Computed values

AgNaIn2S4 [I-42m]
functional: GGA-PBEsol
effective mass of electrons: 0.17 m₀

Ga2AlB2As5 [Cm], (010) biaxial strain, ε = -1%
functional: r²SCAN
effective mass of electrons: 0.36 m₀

GeSb2Te4, sheet, -1% uniaxial strain along a shortest lattice vector
functional: r²SCAN
effective mass of electrons: 0.19 m₀

CsNa2SbSe4 [I-42m]
functional: HSE
effective mass of electrons: 0.79 m₀